Nb2O5 with an amorphous structure, reaction Nb-O + HF → Nb-F + H-O of one molecule with one Nb-O bond, one typical bond, r = 1.9 Å, θ(Nb–O–Nb) = 106°/131° to it, nearest neighbors of attacked Nb: 6 O, of leaving O: 3 Nb by transition-state theory on r2SCAN+rVV10 (remark: not checked against measurements; a learned potential made the glass; other bonds change too; includes the molecule's move from another atom, where it may react more easily; the attacked bond doesn't fully break; no tunnelling or back reaction) -> log₁₀(k_0/s⁻¹) at 25 °C, with the zero-point term absorbed into the prefactor k_0 13.3, log₁₀(k_0/s⁻¹) at 400 °C, with the zero-point term absorbed into the prefactor k_0 12.8, log₁₀(k_0/s⁻¹) at 900 °C, with the zero-point term absorbed into the prefactor k_0 12.6